{"compound": "clean (110) surface of rutile-phase GeO2 following HCl adsorption to a coverage of 2.8 molecules/nm²", "system": "lateral cell area of 1.07 nm²", "method": "r²SCAN+rVV10", "remark": "sensitive to the slab's thickness", "no. of broken back bonds (whole cell)": 0}
{"compound": "N-covered Mo(211) at a coverage of 2.1 N atoms/nm², starting from the clean surface", "system": "lateral cell area of 0.97 nm²", "method": "r²SCAN+rVV10", "remark": "its electronic state is in doubt; r2SCAN+rVV10's magnetism here may be an artefact", "no. of broken back bonds (whole cell)": 0}
{"compound": "Si(111) terminated with 1 ML F (one per top Si atom) and carrying an extra 10.4 F/nm²", "system": "lateral cell area of 1.15 nm²", "method": "r²SCAN+rVV10", "remark": "a rebuilt layer, which a real surface needn't reach", "no. of broken back bonds (whole cell)": 14}
{"compound": "N-covered W(110) at a coverage of 14.2 N atoms/nm², starting from the clean surface", "system": "lateral cell area of 0.85 nm²", "method": "r²SCAN+rVV10", "remark": "a rebuilt layer, which a real surface needn't reach", "no. of broken back bonds (whole cell)": 7}
{"compound": "a rearranged form of bare C54-TiSi2(001), after adsorbing 11.5 O per nm²", "system": "1.57 nm² cell", "method": "r²SCAN+rVV10", "remark": "a rebuilt layer, which a real surface needn't reach; r2SCAN+rVV10's magnetism here may be an artefact", "no. of broken back bonds (whole cell)": 47}
{"compound": "O-covered Ir(111) at a coverage of 1.3 O atoms/nm², starting from the clean surface", "system": "lateral cell area of 0.76 nm²", "method": "r²SCAN+rVV10", "no. of broken back bonds (whole cell)": 0}
{"compound": "β-Si3N4(10-10) with 4.5 NH2 and 4.5 NH per nm², after replacing 3.0 NH2 per nm² by Br", "system": "1.32 nm² cell", "method": "r²SCAN+rVV10", "no. of broken back bonds (whole cell)": 0}
{"compound": "clean NiAl(110) surface after uptake of 8.7 N atoms/nm²", "system": "lateral cell area of 0.92 nm²", "method": "r²SCAN+rVV10", "remark": "a rebuilt layer, which a real surface needn't reach", "no. of broken back bonds (whole cell)": 43}